Simulation summary

scandium nickel silicide (ScNi$_{2}$Si$_{2}$) (P4/nmm) by DFT-r2SCAN => ρλ product along the least favorable axis 16.1 ×10⁻¹⁶ Ω m²
MgZr6Zn (P4/mmm) by DFT-r2SCAN => bare intraband plasma frequency ħω_p 2.93 eV, lowest-energy plasmon 15.97 eV, −ε$_{1}$/ε$_{2}$ at 633 nm 0.33, solar-weighted absorptance of an optically thick sample 37 %, VLT (10 nm film) 24 %, bandwidth of hyperbolic dispersion 0.00 eV
intermetallic Ni$_{5}$Ir$_{3}$ (Cmmm) by DFT-r2SCAN => 3d-projected electron count per Ni site in the occupied bands 8.8, barycentre of the filled part of the Ni 3d band referenced to the Fermi energy -2.13 eV, 5d-projected electron count per Ir site in the occupied bands 8.0, barycentre of the filled part of the Ir 5d band referenced to the Fermi energy -3.69 eV
AlSBr (Pca2$_{1}$) by r2SCAN+rVV10 => Bader volume averaged over Al sites 5.2 Å³, Bader volume averaged over S sites 32.8 Å³, Bader volume averaged over Br sites 40.9 Å³
intermetallic Nb$_{3}$Rh$_{2}$Ir (P4/mmm), 193Ir Mössbauer spectrum by DFT-r2SCAN => isomer shift (IS) at the Ir site relative to Ir metal 1.12 mm/s
intermetallic Nb$_{2}$Mo$_{3}$ (I4/mmm) by DFT-r2SCAN => Fermi-level density of states 0.52 per eV per atom
BaZnBe2(BO3)2F2 (P-3) by DFT-r2SCAN => 5p-projected electron count per Ba site in the occupied bands 5.9, centre of gravity of the occupied Ba 5p states with respect to the top of the valence band -10.24 eV, 3d-projected electron count per Zn site in the occupied bands 10, centre of gravity of the occupied Zn 3d states with respect to the top of the valence band -3.56 eV, 2p-projected electron count per B site in the occupied bands 1.1, centre of gravity of the occupied B 2p states with respect to the top of the valence band -4.46 eV
K3TlBr4 (I4/mmm) by r2SCAN+rVV10 => volume 35.2 Å³/atom